{"compound": "a-Al₂O₃ surface covered with fluorine at 7.2 atoms/nm²", "system": "reaction F* + aniline → NHPh* + HF, 1.11 nm² periodic slab model", "method": "r²SCAN+rVV10", "remark": "one patch of a glass that a learned potential made; the slab has a lower form", "dTS(H–F) of the bond formed in the reaction [Å]": 1.01, "dTS(N–Al) of the bond formed in the reaction [Å]": 1.87, "dTS(H–N) of the bond cleaved in the reaction [Å]": 1.56, "dTS(F–Al) of the bond cleaved in the reaction [Å]": 2.31, "lower limit of the transition-state imaginary frequency [1/cm]": 77, "ΔE_ZPE of the transition state with respect to the isolated reactants [eV]": -0.03}